First-principles data

## Sc5Si3/Si(111) Schottky junction
DFT-r2SCAN results
interface energy E_int: 0.643 J/m²

## Re on Ge(110)
DFT-r2SCAN results
interface energy E_int: 1.61 J/m²

## ZrC/Cd2SeTe(110) Schottky junction
DFT-r2SCAN results
interface energy E_int: 0.757 J/m²

## Ta on ZnS(001)
DFT-r2SCAN results
interface energy E_int: 0.124 J/m²